Simulation summary

According to DD-PBE0 on HSE06 geometries, the Sr<sub>Hf</sub>–H<sub>i</sub> complex in hafnium(IV) oxide (HfO<sub>2</sub>) [Pca2<sub>1</sub>] (charge 0, spin 1/2, about C1 symmetry, nucleus: Hf with 7 O at 2.01 to 2.26 Å, 2.08 Å from the atom with the most spin) (remark: this charge is never the stable one; the electron may be partly the host's own; the isotropic part lacks core polarization) has an A<sub>iso</sub>(¹⁷⁷Hf) of -25.1 MHz and an axial part (A∥ − A<sub>iso</sub>)/2 of the ¹⁷⁷Hf hyperfine tensor of -0.76 MHz.

At the DD-PBE0 on HSE06 geometries level, the W<sub>Hf</sub>–V<sub>Hf</sub> complex in ordered Hf<sub>0.5</sub>Zr<sub>0.5</sub>O<sub>2</sub> [Pc] (polar orthorhombic phase, Hf and Zr in alternate (001) planes, charge -3, spin 1/2, about C1 symmetry, nucleus: Hf with 7 O at 2.07 to 2.21 Å, 3.75 Å from the atom with the most spin) (remark: hardly checked against measurements for such a metal; the isotropic part lacks core polarization) shows an A<sub>iso</sub>(¹⁷⁷Hf) of 2.74 MHz and an axial part (A∥ − A<sub>iso</sub>)/2 of the ¹⁷⁷Hf hyperfine tensor of 0.29 MHz.